Computed values

[DFT (r2SCAN)] zinc-blende AlP (F-43m), Na on Al's site (remark: the spin is unsure; this charge state isn't settled): on-site magnetic moment of Na in the +1 charge state, integrated over the PAW sphere = 0.00 μ_B, on-site magnetic moment of Na in the 0 charge state, integrated over the PAW sphere = 0.02 μ_B